| Compound | Symmetry | System | Functional | Remark | Result |
|---|---|---|---|---|---|
| Ta$_3$C$_2$ | Cmcm | - | SevenNet-l3i5 (machine-learned potential) | without LO-TO splitting | ω$_{max}$(Γ) 624 cm⁻¹ |
| Fe7Cu | Fm-3m | - | GGA-PBEsol | doubtful | atomic volume 10.5 Å³/atom |
| In$_5$Ga$_3$Se$_7$S | P3m1 | - | r²SCAN-L | - | hole effective mass m$_h$* harmonically averaged over directions 0.381 m_e |
| Al3B5N5As3 | P3m1 | - | rev-vdW-DF2 | - | calculated bandgap energy 0.00 eV |
| RuNb$_3$CrN$_5$ | Imm2 | - | HSE | - | magnetic moment per atom 0.32 μ_B/atom |
| Y$_2$Mn$_3$FeSi$_4$ | P-4m2 | - | LDA | - | magnetic moment per atom 0.59 μ_B/atom |
| Ba$_2$PtO$_2$F$_2$ | I4/mmm | - | r²SCAN | - | density of states within about 0.2 eV of the Fermi energy 0.352 states/eV per atom |
| Ir7Cd | Fm-3m | on the lattice of Ir7Ga | vdW-DF-cx | - | calculated bandgap energy 0.00 eV |